Computed values

According to G0W0+BSE, Ge2SiN4 [I-42d] (uniaxial [001] strain of +2%) has a R(589 nm) of 14.52 % and a refractive index at 589 nm of 2.231. According to r2SCAN meta-GGA, ε1-Cu3Ge [Pmmn] has a R(589 nm) of 49.76 %, a refractive index at 589 nm of 2.804, an extinction coefficient κ (λ = 589 nm) of 2.803, a refractive index at 193 nm of 1.465 and an extinction coefficient κ (λ = 193 nm) of 2.058. At the revTPSS level, Sn2PN3 [P21] shows a R(589 nm) of 37.10 %, a refractive index at 589 nm of 3.408, an extinction coefficient κ (λ = 589 nm) of 1.498, a refractive index at 193 nm of 2.102 and an extinction coefficient κ (λ = 193 nm) of 2.080. At the r2SCAN meta-GGA level, L12 TiPt3 [Pm-3m] shows a R(589 nm) of 61.60 %, a refractive index at 589 nm of 5.420, an extinction coefficient κ (λ = 589 nm) of 3.904, a refractive index at 193 nm of 1.262 and an extinction coefficient κ (λ = 193 nm) of 1.894.